{"formula": "adsorbed CF on Ru(0001) with preadsorbed CN at 3.9 per nm²", "case": "supercell area of 1.02 nm²", "xc": "rev-vdW-DF2", "net Bader charge of the adsorbate [e]": -0.40, "work-function difference between the surface with and without the adsorbate [eV]": 0.03, "wavenumber of the stiffest harmonic adsorbate mode [cm^-1]": 1183}
{"formula": "CH3N(CH2)CH2CH2N(CH3)CH3 adsorbed on Al/Co-terminated CoAl(110) precovered with 2.2 I per nm²", "case": "0.91 nm² cell", "xc": "rev-vdW-DF2", "net Bader charge of the adsorbate [e]": -0.48, "work-function difference between the surface with and without the adsorbate [eV]": -1.32, "wavenumber of the stiffest harmonic adsorbate mode [cm^-1]": 3047}
{"formula": "SiHI2 adsorbed on Ni/Si-terminated NiSi(111) precovered with 0.6 iPr-dad per nm²", "case": "1.54 nm² cell, iPr-dad: 1,4-diisopropyl-1,4-diazabutadiene", "xc": "rev-vdW-DF2", "net Bader charge of the adsorbate [e]": -0.31, "work-function difference between the surface with and without the adsorbate [eV]": 0.34, "wavenumber of the stiffest harmonic adsorbate mode [cm^-1]": 2099}
{"formula": "SiH₃N(CH₃)₂ adsorbed on silicon-terminated PtSi(011) (lattice axes b < a < c) with a precoverage of 17.7 Pt per nm²", "case": "supercell area of 1.58 nm²", "xc": "rev-vdW-DF2", "remark": "an adsorbed state may be short-lived; it may split as it lands", "net Bader charge of the adsorbate [e]": 0.25, "work-function difference between the surface with and without the adsorbate [eV]": -0.96, "wavenumber of the stiffest harmonic adsorbate mode [cm^-1]": 3031}
{"formula": "BCl3 adsorbed on GaAs(100)-(2×2), ending in As dimers with one H each", "case": "coverage 0.78 per nm², intact", "xc": "r2SCAN+rVV10", "net Bader charge of the adsorbate [e]": -0.43, "vacuum level shift upon adsorption [eV]": 0.84}
{"formula": "Ir(C2H4)2Cp adsorbed on Ir(111) precovered with 1.2 (Cp) per nm²", "case": "supercell area of 1.61 nm²", "xc": "rev-vdW-DF2", "net Bader charge of the adsorbate [e]": 0.01, "work-function difference between the surface with and without the adsorbate [eV]": -0.22, "wavenumber of the stiffest harmonic adsorbate mode [cm^-1]": 3156}
{"formula": "acetic acid adsorbed on bare α-Al2O3(1-102)", "case": "intact molecule, surface coverage 0.82 nm^-2", "xc": "r2SCAN+rVV10", "remark": "at best metastable, as a reacted form is lower in r2SCAN+rVV10", "net Bader charge of the adsorbate [e]": -0.35, "vacuum level shift upon adsorption [eV]": -0.21}
{"formula": "NH2 adsorbed on Mo(321) precovered with 3.6 N(CH3)2 per nm²", "case": "1.11 nm² cell", "xc": "rev-vdW-DF2", "net Bader charge of the adsorbate [e]": -0.49, "work-function difference between the surface with and without the adsorbate [eV]": -0.13, "wavenumber of the stiffest harmonic adsorbate mode [cm^-1]": 3382}